cubic FeSeS(001) slab [P213], d_slab = 8.3 Å / r²SCAN+rVV10 / surface energy γ: 1.30 J/m2
tetragonal FrAuI2Cl(100) slab [I4/mmm], d_slab = 16.2 Å / r²SCAN+D4 (remark: doubtful: it includes the strain energy of another functional's geometry) / surface energy γ: 0.18 J/m2
monoclinic La2Ti2O7 (lanthanum dititanate) [C2/m], (110) surface, d_slab = 5.8 Å / HISS (remark: doubtful: it includes the strain energy of another functional's geometry) / surface energy γ: 0.90 J/m2
Cu2InAlS2Se2 [C2], (100) surface, 5.5 Å film / LDA (remark: doubtful: it includes the strain energy of another functional's geometry) / surface energy γ: 0.90 J/m2
monoclinic Na4GaI5(010) slab [C2/m], d_slab = 9.1 Å / HSE / surface energy γ: 0.17 J/m2
L21 MnCo2Al(110) slab, d_slab = 8.0 Å / BEEF-vdW (remark: doubtful: it includes the strain energy of another functional's geometry) / surface energy γ: 2.48 J/m2
cubic NbNiSn(110) slab [F-43m], d_slab = 12.6 Å / r²SCAN / surface energy γ: 1.45 J/m2
monoclinic Sc4FeTe(001) slab [C2/c], d_slab = 5.1 Å / HSE (remark: doubtful: it includes the strain energy of another functional's geometry) / surface energy γ: 1.15 J/m2